trigonal NaBaScBr6 [P-31c] by r2SCAN+rVV10 → electron mass (in the ab plane) 16 m_e, electron mass (along c) 13 m_e
monoclinic RuHBr4 [C2/c] by r2SCAN+rVV10 → electron mass (at 2° from c) 9.7 m_e, electron mass (along b) 31 m_e
trigonal BaNiIrO6 [P312] by r2SCAN+U → electron mass (in the ab plane) 16 m_e, electron mass (along c) 11 m_e
orthorhombic AuGa4S7 [Pmn2_1] by r2SCAN+rVV10 → electron mass (along a) 1.6 m_e, electron mass (along b) 6.8 m_e, electron mass (along c) 10 m_e
Sr4BiPO [I4mm] by r2SCAN+rVV10 → electron mass (in the ab plane) 0.22 m_e, electron mass (along c) 1.0 m_e
NaBi2US6 [R3] by r2SCAN+rVV10 → electron mass (in the ab plane) 7.5 m_e, electron mass (along c) 7.5 m_e
monoclinic Tl2CaPaTe4 [P2/m] by r2SCAN+rVV10 → electron mass (along b) 2.5 m_e, electron mass (at 11° from c) 9.2 m_e, electron mass (at 11° from the normal to the bc plane) 18 m_e
triclinic NaScBr3 [P-1] by r2SCAN+rVV10 → electron mass (at 17° from [110]) 6.4 m_e, electron mass (at 17° from c) 26 m_e, electron mass (at 25° from the normal to the bc plane) 38 m_e
hexagonal LaMg2ZnP3 [P6_3/mmc] by r²SCAN → electron mass (in the ab plane) 0.39 m_e, electron mass (along c) 1.5 m_e
trigonal K2OsCdH6 [P-3m1] by r²SCAN → electron mass (in the ab plane) 1.0 m_e, electron mass (along c) 0.77 m_e
hexagonal Y2O2S (yttrium oxysulfide) [P6_3/mmc] by r²SCAN → electron mass (in the ab plane) 0.62 m_e, electron mass (along c) 0.87 m_e
C15H15N3O5Zn [P-1] by r2SCAN+rVV10 → electron mass (at 4° from b) 18 m_e, electron mass (at 9° from a) 27 m_e
monoclinic SnSe5 [C2/m] by r2SCAN+rVV10 → electron mass (normal to the ab plane) 0.21 m_e, electron mass (along b) 0.38 m_e, electron mass (along a) 0.44 m_e
orthorhombic CsLaMgTe3 [Cmcm] by r2SCAN+rVV10 → electron mass (along a) 0.37 m_e, electron mass (along b) 1.1 m_e, electron mass (along c) 1.2 m_e
orthorhombic RbInH2 [Cmcm] by r²SCAN → electron mass (along c) 0.053 m_e, electron mass (along b) 0.60 m_e, electron mass (along a) 0.90 m_e
hexagonal BaTe (barium telluride) [P6_3/mmc] by r2SCAN+rVV10 → electron mass (in the ab plane) 0.43 m_e, electron mass (along c) 0.51 m_e
monoclinic CsMnF4·2H2O [C2/c] by r2SCAN+U → electron mass (along a) 13 m_e, electron mass (along b) 32 m_e
orthorhombic Sb2Se3 (antimony selenide) [Fdd2] by r2SCAN+rVV10 → electron mass (along b) 0.056 m_e, electron mass (along a) 0.71 m_e, electron mass (along c) 0.97 m_e [observed: Sb2Se3 (Pnma): electron mass 2.2 m_e]
tetragonal AgIn4AlTe8 [P-42m] by r2SCAN+rVV10 → electron mass (in the ab plane) 0.16 m_e, electron mass (along c) 0.24 m_e
C17H11NO [P-1] by r2SCAN+rVV10 → electron mass (at 17° from the normal to the ac plane) 2.4 m_e, electron mass (at 20° from a) 3.0 m_e, electron mass (at 14° from the normal to the ab plane) 5.7 m_e
monoclinic K2UTiN4 [P2/m] by r²SCAN → electron mass (along b) 0.80 m_e, electron mass (at 3° from a) 1.7 m_e, electron mass (at 3° from the normal to the ab plane) 14 m_e
NiSc2GeO6 [R3] by r2SCAN+U → electron mass (in the ab plane) 11 m_e, electron mass (along c) 8.2 m_e
Li2HgMnCl6 [R3] by r2SCAN+U → electron mass (in the ab plane) 0.76 m_e, electron mass (along c) 0.70 m_e
monoclinic SrRhF5 [C2/c] by r²SCAN → electron mass (along c) 0.58 m_e, electron mass (normal to the bc plane) 33 m_e, electron mass (along b) 40 m_e
monoclinic C13H15N3O2 [P2_1/m] by r2SCAN+rVV10 → electron mass (along b) 2.4 m_e, electron mass (along a) 5.7 m_e
C14H14O3 [P-1] by r2SCAN+rVV10 → electron mass (at 6° from a) 5.1 m_e, electron mass (at 8° from the normal to the ab plane) 13 m_e
rhombohedral NaLuPo2 [R-3m] by r2SCAN+rVV10 → electron mass (in the ab plane) 0.37 m_e, electron mass (along c) 0.80 m_e
triclinic Bi14MoO24 [P1] by r²SCAN → electron mass (at 13° from the normal to the ab plane) 0.83 m_e, electron mass (at 13° from [1−10]) 1.4 m_e, electron mass (at 6° from [110]) 3.0 m_e
orthorhombic La2ScTaO7 [Imma] by r²SCAN → electron mass (along b) 0.96 m_e, electron mass (along c) 2.0 m_e, electron mass (along a) 3.3 m_e
hexagonal Sr2(NO3)(OH)3 [P-62m] by r²SCAN → electron mass (in the ab plane) 3.2 m_e, electron mass (along c) 2.9 m_e
rhombohedral Na3Li3MgCl8 [R-3m] by r²SCAN → electron mass (in the ab plane) 0.45 m_e, electron mass (along c) 0.42 m_e
tetragonal Ba2CrHfO6 [I4/mmm] by r2SCAN+U → electron mass (in the ab plane) 0.54 m_e